DFT results

HSE06-D3(BJ)//r²SCAN+rVV10 run on (0001) facet of LaF₃, ligand transfer F* + AlCl(CH3)2 → Cl* + AlF(CH3)2, which hands Cl to a top La atom (originally bonded to 9 F; already with 1 Cl in place of as many F), 1.33 nm² cell (remark: not checked against measurements; other bonds change too; the ligand ends on another atom) finished: reaction energy (from the separated reactants to the separated products) = -0.43 eV
B2GP-PLYP-D3(BJ)//ωB97X-D3(BJ) run on gas-phase ion-pair formation e⁻ + InMe2(iPr-amd) → InMe(iPr-amd)⁺ + CH3⁻ + e⁻, iPr-amd: N,N'-diisopropylacetamidinato (remark: not checked against measurements) finished: thermochemical threshold energy at 0 K = 8.03 eV
PBEsol on HSE06 geometries run on HfZrO₄ in Pc, no. 7, pair made of a Ga-for-Hf substitution and a F-for-O substitution, polar orthorhombic phase, Hf and Zr in alternate (001) planes, charge -1, spin 1/2, on the O site with 2 Hf and 1 Zr at a mean 2.11 Å, about C1 symmetry, nucleus: F with 1 Hf at 2.07 Å and 1 Zr at 2.20 Å, part of the defect, 2.54 Å from the atom with the most spin (remark: this charge is never the stable one; in a test radical the isotropic part was over 25% off the all-electron value) finished: isotropic ¹⁹F hyperfine coupling a = 250 MHz, axial ¹⁹F hyperfine coupling b (A∥ = a + 2b) = 26.2 MHz
HSE run on V_O + H + F complex near the a-HfO₂/a-InGaZnO₄ interface, 0.0 Å into the amorphous HfO2 from interface 1 (remark: one site in one model) finished: net spin moment (charge state +2) = 0.00 μB